Computed values

Task: estimate the ωB97X-D3(BJ) result for the transition state of the gas-phase protolysis Ta(CH3)2(NH2)Cl2 + NH3 → Ta(CH3)(NH2)2Cl2 + CH4 (singlet path).
Answer: absolute frequency of the imaginary mode 1408 1/cm, tantalum–hydrogen interatomic distance for the additional bond joining the reactants 2.09 Å, Mayer bond order of the extra tantalum–hydrogen bond connecting the two reactant fragments 0.15 and Hirshfeld charge of the first reactant fragment -0.04 e

Task: estimate the PBEsol on rescaled r2SCAN geometries result for a freestanding 1.09-nm-thick (110)-oriented thin film of Ru₂Al₃ in I4/mmm (conduction along [11̄0] at 300 K, 5 atomic planes thick) (remark: not checked against measurements).
Answer: Sharvin conductance per width GSh/W at a Fermi-level offset of -0.2 eV 7.36 G₀/nm, Sharvin conductance per width GSh/W at a Fermi-level offset of -0.1 eV 6.16 G₀/nm, Sharvin conductance per width GSh/W at a Fermi-level offset of +0.1 eV 5.70 G₀/nm and Sharvin conductance per width GSh/W at a Fermi-level offset of +0.2 eV 4.94 G₀/nm

Q: What does HSE06 ΔSCF on r2SCAN+rVV10 geometries give for a Ge atom (in GeI2; bonded to 2 I, and to 2 O of the surface) of the adsorbed product of the step O-H* + O-GeI3* → (O)2GeI2* + HI (earlier: GeI4 binds at O-H and loses I as HI) on amorphous SiO2 with 4.1 OH per nm² (coverage 0.69 per nm²) (remark: its lab check passed, but had no case like this; one small patch, and a learned potential made the glass; the surface is metastable, as it has a lower form; a 3p hole stands in for the 3d one; the product may have lower forms)?
A: The BE(Ge 3d5/2) relative to E_vac of the surface prior to adsorption (single-line experimental calibration) is 38.40 eV.

Q: What does r2SCAN give for the complex formed by Be on the In site and Mg on the In site (Be_In–Mg_In) in cubic InP in F4̄3m (charge 0, Cs symmetry, local vibrational mode: the 7th highest of 11 found about its light atoms, in a phonon gap) (remark: its lab check passed, but had no case like this; the defect has a further local mode, which wasn't calculated; further local modes may be missing)?
A: The harmonic wavenumber is 243 1/cm.

Q: What does RPBE give for a Ge dangling bond (backed by three Ge) near the interface of SiO2 on Ge(001) (1.1 Å into the Ge from interface 2, total charge 0, reaction: Ge• + HF → Ge-F + H) (remark: one path at one site in one model; not checked against measurements)?
A: The ΔE_rxn is 2.08 eV.

Task: estimate the optB88-vdW//rev-vdW-DF2 result for the reaction SiHCl3* → SiHCl2* + Cl* on Si-terminated NbSi2(10-12) precovered with 13.7 Si per nm² (1.53 nm² cell) (remark: the same calculation in rev-vdW-DF2 missed its lab check on clean surfaces' barriers; the layer has a lower arrangement that the search missed; the clean surface's value is doubtful; it binds differently on the clean surface).
Answer: transition-state energy relative to that on the clean surface, both referenced to the gas phase 0.60 eV

Task: estimate the LAK on r2SCAN geometries result for a Zn atom (neighbours O at 1.87, 1.95 and 2.12 Å; H at 1.71 Å; nearest metal In at 2.88 Å; 1.71 Å from the defect) at an O vacancy holding one H (charge +1; as H on metal; the missing O was bonded to 2 In and 2 Zn; nearest metals Zn at 1.9 Å, In at 2.1 Å, In at 2.2 Å, Zn at 2.3 Å and Zn at 3.0 Å) in amorphous ternary oxide containing indium and zinc in a mole ratio of 1 to 1 (remark: such values missed their lab check; a learned potential made the glass).
Answer: zinc-67 quadrupolar coupling C_Q -26.5 MHz and η (EFG) 0.60

Task: estimate the PBEsol at r2SCAN's lattice result for the complex formed by Ge on the Y site and Si on the Y site (Ge_Y–Si_Y) in cubic Y₂O₃ (charge +2, C1 symmetry, local vibrational mode: the 2nd highest of 4 found about its light atoms) (remark: its lab check passed, but had no case like this).
Answer: harmonic wavenumber 748 1/cm

Task: estimate the one-shot HSE06 on r2SCAN+rVV10 orbitals and geometries result for a (010) slab in vacuum with 10 cation layers cleaved from bulk θ-Al₂O₃ (space group C2/m) (HF adsorbed on both surfaces at 3 per 64 Å² each, indexed to lattice parameters 11.8, 2.9 and 5.6 Å) (remark: not checked against measurements; sensitive to the arrangement of H; the k-mesh can miss a band edge).
Answer: mean electron affinity χ of the two faces, referenced to the bulk conduction band minimum 2.55 eV

Q: What does r2SCAN give for a Zn atom (bonded to 4 O; 3.04 Å from the defect) at interstitial H (charge +1; as a hydroxyl; nearest metals Ga at 2.4 Å, Zn at 2.5 Å, In at 2.9 Å, Zn at 3.0 Å and Ga at 3.3 Å) in amorphous InGaZnO₄ cooled from the melt at 3 K/ps (remark: not checked against measurements; a learned potential made the glass; without the cell's charged background, about 0.2 eV higher per unit of positive charge; with the core hole its sign may differ)?
A: The Zn 1s BE shift (initial state only) vs. mean Zn BE of the defect-free film is -0.35 eV and the change in the atom's initial-state Zn 1s binding energy on introducing the defect is -0.10 eV.

Q: What does one-shot HSE06 on r2SCAN+rVV10 orbitals and geometries give for the 6-cation-layer unsupported (101) slab of anatase TiO₂ (space group I41/amd) (2×1 in-plane supercell, bare slab, 1 La replacing Ti plus 1 F replacing O in a 39 Å² cell, dopants in the topmost cation layer) (remark: not checked against measurements)?
A: The solution energy (taking up hexagonal La2O3 and HF and giving off rutile TiO2 and H2O) is -0.758 eV per La.

Task: estimate the r2SCAN ΔSCF on r2SCAN+rVV10 geometries result for a surface Zn atom (bonded to 3 F and O, and to Cl of the adsorbate; 1.4 Å below the adsorbate-free surface's top heavy atom) beside reacted AlCl3 (split into AlCl2 (on F and O) and Cl (on Zn)) on fluorinated wurtzite ZnO(10-10), with 11.9 F per nm² (coverage 0.75 per nm²) (remark: its lab check passed, but had no case like this; the surface is metastable, as it has a lower form; its calibration, in a metal, may not carry over; other products may be lower).
Answer: BE(Zn 2p3/2) relative to E_vac of the surface prior to adsorption (single-line experimental calibration) 1028.64 eV